DFT results

crystal & system & functional & remark & result \\
\hline
a-HfO$_2$ with an OH site density of 6.7 sites/nm² & MoOCl4 adsorbed, 1.19 nm² cell, gas at 10 Pa & transition-state theory on ωB97M-V//r2SCAN+rVV10 & not checked against measurements; includes a rearrangement of the surface; one patch of a glass that a learned potential made & common logarithm of the fraction of sites occupied by the intact molecule at equilibrium at 250 °C, disregarding reactions 0.0 \\
bare W(110) & MoO2Cl2 adsorbed on a full inhibitor layer of ethanol (bound by EtOH → C2H5O* + ½ H2; 6.7 per nm²), less one molecule per cell,, 1.48 nm² cell, gas at 10 Pa & transition-state theory on r2SCAN+rVV10 & not checked against measurements; it binds more strongly between the inhibitors; the adsorbed precursor is ionized, so this holds only at about one per cell; the reference layer relaxed to a lower form; with estimated vibrations & common logarithm of the fraction of sites occupied by the intact molecule at equilibrium at 400 °C, disregarding reactions -6.4 \\
TiN(111), with a full layer of NH in the places of the next N & MoOCl4 adsorbed, 0.93 nm² cell, gas at 10 Pa & transition-state theory on r2SCAN+rVV10 & not checked against measurements; crowded by its periodic images; the adsorbed molecule is an ion & common logarithm of the fraction of sites occupied by the intact molecule at equilibrium at 250 °C, disregarding reactions 0.0 \\
clean Ru(0001) & bis(1-dimethylamino-2-propoxo)nickel adsorbed, 1.57 nm² cell, gas at 10 Pa & transition-state theory on r2SCAN+rVV10 & the adsorbed molecule has a nearly broken bond & common logarithm of the fraction of sites occupied by the intact molecule at equilibrium at 250 °C, disregarding reactions 0.0 \\